First-principles data

We ran EAM (force field) on Co₂Cu₄Al (C2/m) (-1% biaxial strain in the (001) plane) (remark: doubtful: it relaxed to a cell whose proportions differ from the given one's by over 8%) and found that its energy relative to the unstrained cell is 1.383 meV/atom and its mean in-plane stress, positive in tension is -1.841 GPa.
When Mn₂CuPd₆ (Fmmm) is calculated with DFT (PBEsol), the net moment is 1.00 μB per atom.
When SnV₂S₆ (C2/m) (spins ferromagnetic) is calculated with OFR2, the spin polarisation near the Fermi level is 59.44 % and the largest spin moment on one atom is 1.057 μB.
When PdCl2 (Pa-3) is calculated with DFT (PBEsol) (remark: doubtful: the cell is unstable against strain in DFT), the elastic constant C11 is 66.06 GPa, the elastic constant C12 is 97.21 GPa, the elastic constant C44 is 15.43 GPa, the shear modulus (Hill average) is 8.24 GPa, the Young's modulus (Hill average) is 23.97 GPa and the Poisson's ratio (Hill average) is 0.454.
We ran MACE-MPA-0 (machine-learned potential) on LaMn₂Si₂N (Cmmm) (+1% uniaxial strain along [100]) and found that its volume is 14.4 Å³ per atom.
We ran HSE06+D3 on C10H8N2S2 (P21/c) (at 1.5 GPa) and found that its computed band gap is 3.54 eV.
We ran PET-OMat-S (machine-learned potential) on Fe2Mn3Pd4 (C2/m) (remark: not the ground state) and found that its bulk modulus is 66 GPa.
We ran SevenNet-l3i5+D3(BJ) (machine-learned potential) on LaYO₃ (R-3) (R-3 order with 61% unlike pairs) and found that its volume is 16.0 Å³ per atom.